Simulation summary

With ωB97X-V, we obtain for the gas-phase reaction MoOF4 + cyclo[NHSiH2NHSiH2] → Mo(cyclo[NSiH2NHSiH2])(OH)F4 (second reactant: a molecular model of a silazane ring of two Si; surface modeled: silicon nitride) a Hirshfeld charge on Mo in the product of 1.05 e.
Calculations on a Zn atom (bonded to 4 O at 1.93 to 2.01 Å) in amorphous In-Zn oxide (In:Zn = 1:5) (defect-free, quenched sample 2) with r²SCAN with semicore states (remark: such values missed their lab check; a learned potential made the glass; the sign means little, as η is near 1) yield a ⁶⁷Zn quadrupole coupling C_Q (eQV_zz/h) of -15.7 MHz.
With PBEsol, we obtain for wurtzite GaN co-doped with Ca (8.33% of cation sites) and Ti (8.33% of cation sites) (cell and ions relaxed to zero stress, single Ga40Ca4Ti4N48 SQS cell) (remark: not checked against measurements) a longitudinal bulk acoustic wave velocity along the c axis, open circuit of 7.33 km/s.
Calculations on the gas-phase dissociative ionization e⁻ + YCl3(OMe2) → YCl2(OMe2) + Cl⁺ + 2 e⁻ with B2GP-PLYP-D3(BJ)//ωB97X-D3(BJ) (remark: not checked against measurements) yield a thermochemical threshold E_th(0 K) of 18.54 eV.
Calculations on gaseous MoF(OH)⁻ (sextet, anion of: fluoro(hydroxo)molybdenum) with ωB97X-D3(BJ) (remark: a ground state's spin is unsure) yield a harmonic wavenumber of normal mode 1 of 6 in order of increasing frequency of 90 1/cm, a harmonic wavenumber of normal mode 2 of 6 in order of increasing frequency of 104 1/cm, a harmonic wavenumber of normal mode 3 of 6 in order of increasing frequency of 446 1/cm, a harmonic wavenumber of normal mode 4 of 6 in order of increasing frequency of 478 1/cm, a harmonic wavenumber of normal mode 5 of 6 in order of increasing frequency of 573 1/cm and a harmonic wavenumber of normal mode 6 of 6 in order of increasing frequency of 3880 1/cm.
With optB88-vdW on rev-vdW-DF2 geometries, we obtain for an ordered monolayer of the phosphonic acid C11H25O3P (R-PO(OH)2 → RPO3H* + H*, R = undecyl, H* on a surface anion) on pristine α-Al2O3(0001) (remark: this kind of calculation missed its lab check; at one density or more, protons moved, so the layer isn't quite the equation's product; at one density or more, includes a rearrangement of the surface) a surface density that minimises the energy per adsorbed molecule (2.56, 3.41 and 5.11 compared) of 2.56 molecules/nm².
With RPBE//rev-vdW-DF2, we obtain for CCHCH(C)O* on Ru(0001) (remark: the same calculation in rev-vdW-DF2 missed its lab check) an E_f [CH4(g)/H2O(g)/H2(g) reference] of 6.35 eV.
Calculations on the reaction Hf-O + HBr → Hf-Br + H-O of one molecule with one Hf-O bond in amorphous HfO2 (at one 2.21 Å bond picked as typical, with the attacked Hf bonded to 6 O, and the leaving O to 4 Hf at angles of 92°, 97° and 121° to the bond) with rev-vdW-DF2 on r²SCAN+rVV10 geometries (remark: the same calculation in r2SCAN+rVV10 missed its lab check on reaction energies; a learned potential made the glass; other bonds change too; the search is unsure in glasses with a metal; the molecule falls apart with no barrier; includes a lasting rearrangement of the glass) yield an overall reaction energy from the free gas molecule and guest-free glass to the product (negative if downhill) of 1.65 eV.